Ba2InHfO6 [Fm-3m] by r²SCAN → formation energy from the elements -2.83 eV per atom
BaSb(PO4)2 [P-3] by HSE → calculated bandgap energy 1.22 eV
RbScSiSe4 [P21/m] by r²SCAN+rVV10 → ΔE_hull 30 meV atom⁻¹, atomisation energy per atom 4.25 eV per atom, crystallographic density Dx 4.14 g cm⁻³
Sr2CuO2Se [P4/mmm] by r²SCAN shifted to the HSE06 gap → calculated absorption onset energy minus bandgap 0.61 eV, absorption threshold for vertical transitions at α = 10 μm⁻¹ 2.59 eV, absorption coefficient at 589 nm from direct transitions 0.11 per μm, limiting efficiency of a 0.5-micrometre-thick solar cell based on the direct absorption spectrum 11.1 %
LaYMgZn [P4mm] by r²SCAN → distance between the nearest yttrium and zinc atoms 3.03 Å, distance between the nearest lanthanum and zinc atoms 3.28 Å, distance between the nearest yttrium and magnesium atoms 3.32 Å
SrRuSn3 [I4mm] by r²SCAN → electric field gradient Vzz at Sr 1.16 ×10²¹ V/m², EFG asymmetry (Sr) 0.00, Sr quadrupolar coupling magnitude 8.59 MHz, position of the highest-frequency peak in the strontium NQR spectrum 1.43 MHz, electric field gradient Vzz at Ru 3.04 ×10²¹ V/m², EFG asymmetry (Ru) 0.00
AmCu2 [P6/mmm] by r²SCAN → absolute value of the spin moment μS at the Am site (SOC included) 6.15 Bohr magnetons
AgMnSe2 [R3m] by HSE → calculated Eg (one spin channel) 2.30 eV
Fe3Rh4Ge [P4/mmm] by r²SCAN → ωp 3.34 eV, RMS Fermi velocity 3.95 ×10⁵ m/s, electrical resistivity times electron MFP 18.7 ×10⁻¹⁶ Ω m², minimum plasma frequency 2.40 eV, highest plasma frequency ωp in any direction 4.69 eV, resistivity–mean free path product along the best axis 9.77 ×10⁻¹⁶ Ω m²
PrP5 [P2_1/m] by r²SCAN shifted to the HSE06 gap → long-wavelength refractive index 3.24, high-frequency relative permittivity 10.5, refractive index n (λ = 589 nm) 3.68, optical birefringence (λ → ∞) 0.167, 589 nm birefringence 0.330, absorption threshold for vertical transitions at α = 1 μm⁻¹ 1.46 eV
CoPt2Sn4 [R-3m] by r²SCAN → Bader partial charge averaged over Co sites 0.01 e, Bader partial charge averaged over Pt sites -1.25 e, Bader partial charge averaged over Sn sites 0.62 e
Y2AgS [Cmcm] by r²SCAN → C11 117 GPa, C12 46.1 GPa, C13 76.0 GPa, C22 148 GPa, C23 55.4 GPa, C33 123 GPa
CsZnPuTe3 [Cmcm] by r²SCAN+rVV10 → c-axis electron effective mass 1.9 mₑ, electron effective mass along [100] 6.7 mₑ
NaZn13 [Fm-3c] by r²SCAN → calculated bandgap energy 0.00 eV
BiGaV2S6 [P2_1/m] by r²SCAN+rVV10 → valence-band separation Ev1 − Ev2 within the VBM spin channel 0.25 eV
Nb2NiSe4S2 [C2/m] by r²SCAN+rVV10 → Ni 3d partial density of states at the Fermi level per eV per Ni atom 0.15, Nb 4d partial density of states at the Fermi level per eV per Nb atom 0.39, Se 4p partial density of states at the Fermi level per eV per Se atom 0.078, S 3p partial density of states at the Fermi level per eV per S atom 0.061
Zr2Nb3Fe [R-3m] by r²SCAN → magnetic moment 0.00 Bohr magnetons per atom
BaAlCr2O8 [P1] by r²SCAN+U → per-atom electron population of the occupied Ba(5p) states 5.9, mean energy of the filled barium 5p states measured from the valence band edge -12.50 eV, per-atom electron population of the occupied Al(3p) states 0.6, mean energy of the filled aluminum 3p states measured from the valence band edge -6.54 eV, per-atom electron population of the occupied Cr(3d) states 3.9, mean energy of the filled chromium 3d states measured from the valence band edge -5.75 eV
LaFe2In [Pmma] by r²SCAN (remark: metallic, and in good metals electrons carry most of the heat) → B/G ratio 2.86, longitudinal sound velocity 3.69 km s⁻¹, transverse wave speed cT 1.80 km s⁻¹, Debye velocity 2.02 km s⁻¹, Debye temperature θD 219 K, theoretical minimum κL 0.54 W/m·K
TlPO3 [P2_1/c] by r²SCAN → hydrostatic pressure coefficient of the energy gap 19.7 meV/GPa, calculated volume deformation potential of the band gap aV -0.56 eV, calculated dE_g^dir/d ln V -0.27 eV, bulk modulus (K) 28.3 GPa
Cu2IrGa [P4/mmm] by r²SCAN → Cu 3d partial density of states at the Fermi level per eV per Cu atom 0.068, Ir 5d partial density of states at the Fermi level per eV per Ir atom 0.43, Ga 4s partial density of states at the Fermi level per eV per Ga atom 0.070, Ga 4p partial density of states at the Fermi level per eV per Ga atom 0.18
CsV2SbO8 [P-3] by r²SCAN → me* in the ab plane 2.5 mₑ, c-axis electron effective mass 37 mₑ
Na2CeNpSe4 [P2/m] by r²SCAN+rVV10 → volume per atom 27.0 Å³/atom
Mg5Au4Al4 [I4/m] by r²SCAN → C16 -6.5 GPa
Ba2EuO4 [I4/mmm] by r²SCAN → charge-current spin polarization Pj 100 %
Rb2Ni2TeO6 [C2/m] by r²SCAN+U shifted to the HSE06 gap → absorption threshold for vertical transitions at α = 1 μm⁻¹ 4.94 eV, calculated absorption onset energy minus bandgap 0.84 eV, absorption threshold for vertical transitions at α = 10 μm⁻¹ 5.23 eV, absorption coefficient at 589 nm from direct transitions 0.00 per μm, limiting efficiency of a 0.5-micrometre-thick solar cell based on the direct absorption spectrum 0.0 %
YAg8Zn4 [I4/mmm] by r²SCAN → ratio of absorption cross-section to particle volume for a small sphere suspended in water at wavelengths of 400 to 700 nm 25 μm²/μm³, ratio of absorption cross-section to particle volume for a small sphere suspended in water at wavelengths of 700 to 1350 nm 2.4 μm²/μm³
LiSrScF6 [P-31c] by HSE → calculated bandgap energy 9.78 eV
Y3AgN [Imma] by r²SCAN → Bader partial charge averaged over Y sites 1.55 e, Bader partial charge averaged over Ag sites -2.58 e, Bader partial charge averaged over N sites -2.07 e
BaAg2Zn3 [C2/m] by r²SCAN → per-atom electron population of the occupied Ba(5p) states 6.0, EF-referenced center of mass of the occupied Ba 5p partial DOS -14.09 eV, per-atom electron population of the occupied Ag(4d) states 9.9, EF-referenced center of mass of the occupied Ag 4d partial DOS -5.14 eV, per-atom electron population of the occupied Zn(3d) states 10, EF-referenced center of mass of the occupied Zn 3d partial DOS -7.59 eV
ZrSnGe2O7 [C2] by r²SCAN → effective mass of electrons at an angle of 3° to the normal of the ab plane 1.4 mₑ, electron effective mass me* at 3° from a 2.0 mₑ, electron m* (∥ b) 3.2 mₑ
YTa2Ru2 [I4/mmm] by r²SCAN → closest Ru–Ru contact distance 2.55 Å, distance between the nearest tantalum and ruthenium atoms 2.57 Å, distance between the nearest yttrium and ruthenium atoms 3.32 Å